First-principles data

Compound & Space group & Method & Result \\
\hline
YRh$_4$Ga$_3$ & R$\bar{3}$m & DFT-r2SCAN & D(E$_F$) 0.24 per eV per atom \\
Sr$_3$Au$_2$Bi$_2$ & C2/m & r2SCAN+rVV10 & calculated E$_g$ 0.00 eV \\
FrNaAg$_2$Po$_2$ & P$\bar{3}$m1 & r2SCAN+rVV10 & cell volume per atom 32.8 Å^3/atom \\
SrMn$_2$Pt$_3$ & P6/mmm & DFT-r2SCAN & B$_0$ 121 GPa \\
Rb3CaCr2Br9 & P-3m1 & r2SCAN+U+rVV10 & Cr magnetic moment 3.67 μ_B \\
ZnWN$_2$ & P6$_3$/mmc & DFT-r2SCAN & K/μ 2.30; longitudinal sound velocity 6.25 km s⁻¹; transverse sound velocity 3.28 km s⁻¹; Debye-averaged speed of sound 3.67 km s⁻¹; Θ$_D$ 510 K; minimum lattice thermal conductivity κ$_{min}$ 1.6 W m-1 K-1 \\
Ca$_3$Al$_2$ & P4$_2$/mnm & DFT-r2SCAN & cell volume per atom 28.9 Å^3/atom \\
Y$_2$Rh$_2$Au & P4/mbm & DFT-r2SCAN & CIELAB lightness L* 80; CIE 1976 a* coordinate 1; CIELAB b* 2; C*$_{ab}$ 2 \\